Compound, Case, Functional, Remark, Result
SiO2 on Si0.75Ge0.25(001) strained to Si, "Si dangling bond (backed by two Si and one Ge, a centre of the Pb family) with B in place of the Si near the interface, 0.9 Å into the Si0.75Ge0.25 from interface 1", HSE06, one site in one model; this method missed its lab check, transition level above valence band of Si0.75Ge0.25 (0/-1) 0.89 eV
a Si vacancy near the interface of HfO2/SiO2 on Si0.75Ge0.25(001) strained to Si, "4.5 Å into the Si0.75Ge0.25 from interface 4, the lower (001) face of Si0.75Ge0.25 against SiO2, at a site bonded to 1 Ge + 3 Si", HSE06, one site in one model; one charge is only metastable; includes a wider rearrangement of the stack; not converged with the cell's size; this method missed its lab check, transition level above valence band of Si0.75Ge0.25 (+1/0) -0.06 eV; transition level below conduction band of Si0.75Ge0.25 (+1/0) 0.97 eV; transition level above valence band of amorphous HfO2 (+1/0) 3.43 eV; transition level below conduction band of amorphous HfO2 (+1/0) 2.12 eV; transition level above valence band of amorphous SiO2 (+1/0) 4.00 eV; transition level below conduction band of amorphous SiO2 (+1/0) 3.47 eV